Calculated properties

Task: estimate the r2SCAN+rVV10 result for a single Mo adatom on one layer of pseudomorphic Ta on W(110) (remark: the added element's arrangement is assumed).
Answer: minimum adatom–Ta distance in the ground-state adsorption geometry 2.50 angstrom, had at the global-minimum site (zero at the clean surface's outermost atom) 1.87 angstrom, QTAIM (Bader) charge at the minimum-energy site -0.45 e and magnitude of the Hirshfeld atomic spin population N↑ − N↓ of the adatom at the minimum-energy site 0.00 Bohr magnetons

Task: estimate the r2SCAN+rVV10//rev-vdW-DF2 result for a PH3 surface species on NiSi(010) with Ni and Si in the outermost layer (axis lengths b < a < c) (remark: the same calculation in rev-vdW-DF2 missed its lab check on binding energies).
Answer: Gibbs free energy change on adsorption (harmonic) at 200 °C and 10 Pa 0.02 eV, Gibbs free energy change on adsorption (harmonic) at 300 °C and 10 Pa 0.25 eV and Gibbs free energy change on adsorption (harmonic) at 400 °C and 10 Pa 0.47 eV

Task: estimate the ωB97X-D3(BJ) result for gaseous ReO3(NH2) (name: amidotrioxorhenium).
Answer: zero point energy (ZPE) 0.960 eV, lowest normal-mode frequency (harmonic) 104 cm-1 and ω_max (harmonic) 3708 cm-1

Task: estimate the RPBE + dilute-defect thermodynamics result for interstitial Nb in Al3Nb [I4/mmm] (in an open site, not as a dumbbell, lowest such form found, D022 structure) (remark: not checked against measurements).
Answer: apparent defect formation energy at 300 °C, stoichiometric composition 6.69 eV, effective defect formation energy E_f,eff from the local Arrhenius slope of concentration at 300 °C, off-stoichiometric with 0.2 at.% excess Al 8.31 eV and effective defect formation energy E_f,eff from the local Arrhenius slope of concentration at 300 °C, off-stoichiometric with 0.2 at.% excess Nb 5.47 eV

Q: What does ωB97M-V/SMD//B3LYP-D4 give for the aqueous cleavage of the Si-Si bond of SiH3-SiH3 (a cluster model of silicon) by water (helped by F⁻) (3 further explicit waters, etchant at 1 mol/L, direct path with no adduct) (remark: this method missed its lab check)?
A: The reactant complex (RC) electronic energy relative to infinitely separated reactants is -22.1 kJ mol⁻¹, the relative electronic energy of the bond-cleaved intermediate with a new group on the central atom (separated reactants as zero) is 44.7 kJ mol⁻¹, the electronic energy of the transition state involving 3 hydrogen transfers (TS2) referenced to the infinitely separated reactants is 55.4 kJ mol⁻¹ and the electronic energy change from the isolated reactants to the product complex is -98.0 kJ mol⁻¹.

Q: What does GGA-PBEsol give for wz-GaN with Sc on 41.7% of all cation sites, added plane by plane to adjacent (0001) layers (stress-free, Ga28Sc20N48 cell, lowest unconstrained path found for polarization reversal in 48 formula units) (remark: not checked against measurements)?
A: The switching barrier Eb is 67.0 meV per formula unit.

Q: What does B2GP-PLYP-D3(BJ)//ωB97X-D3(BJ) give for the gas-phase dissociative ionization e⁻ + InMe(PH3) → InMe⁺ + PH3 + 2 e⁻ (remark: not checked against measurements)?
A: The 0 K thermochemical threshold energy is 7.50 eV.

Q: What does PBEsol + dilute-defect thermodynamics give for YSi [Cmcm] (0.2 at.% excess Y) (remark: the same calculation in r2SCAN missed its lab check on diffusion in compounds; a lower path may exist)?
A: The Q_eff ∥ c (300 °C, Si antisite-vacancy pair, formation + migration) is 11.49 eV, the Q_eff for c-axis diffusion via divacancies at 300 °C, E_f + Em is 5.18 eV and the c-axis effective activation energy for diffusion mediated by Si interstitials at 300 °C, E_f + Em is 5.56 eV.

Q: What does detailed balance with unit sticking on rev-vdW-DF2 give for CH3CCH adsorbed on Si-terminated Mo3Si(110) (remark: this method missed its lab check on binding energies)?
A: The log10(k_des/s⁻¹) at 200 °C is -5.5, the log10(k_des/s⁻¹) at 300 °C is -1.5 and the log10(k_des/s⁻¹) at 400 °C is 1.3.

Q: What does r²SCAN give for Ir at a substitutional site in diamond-cubic Ge (net spin 0 μB at charge +1 and 1 μB at charge 0) (remark: from an extrapolated curve; such barriers missed their lab check, and real ones can be far lower)?
A: The Eb,n (classical, CC diagram, q = +1 before capture) is 1.12 eV.

Task: estimate the transition-state theory on r2SCAN+rVV10 (no better than guessing on published processes) result for the initial uptake of MoCl5 after the inhibitor ethanol (100 Pa; a full layer wherever it stays) on pristine Mo(110) against a methylated amorphous SiO2 model of SiOCH bearing 2.8 Si-CH3 and 1.4 OH groups per nm² (precursor at 10 Pa) (remark: this method missed its lab check on sticking probabilities; first steps on ideal surfaces, not a film's selectivity; one patch of a glass that a learned potential made; the slab may have a lower form; this approach missed its lab check on selectivity; uptake on Mo(110) is rough; uptake on SiOCH is rough).
Answer: log10 uptake rate on Mo(110) minus log10 uptake rate on SiOCH at 250 °C 3.3, log10 uptake rate on Mo(110) minus log10 uptake rate on SiOCH at 400 °C 3.7 and log10 uptake rate on Mo(110) minus log10 uptake rate on SiOCH at 550 °C 3.9

Task: estimate the ωB97M-V//ωB97X-D3(BJ) result for the gas-phase reaction MoOCl4 + cyclo[OSiH2OSiH2] → MoO(OSiH2OSiH2Cl)Cl3 (second reactant: a molecular model of a siloxane ring of two Si; surface modeled: silica) (remark: not checked against measurements; the new group bends back onto the metal, which a surface may not allow).
Answer: 298 K reaction enthalpy -156.0 kJ mol⁻¹, Gibbs free energy change for the reaction at 100 °C and 1 bar -99.2 kJ mol⁻¹, Gibbs free energy change for the reaction at 200 °C and 1 bar -83.0 kJ mol⁻¹, Gibbs free energy change for the reaction at 300 °C and 1 bar -66.9 kJ mol⁻¹ and Gibbs free energy change for the reaction at 400 °C and 1 bar -50.8 kJ mol⁻¹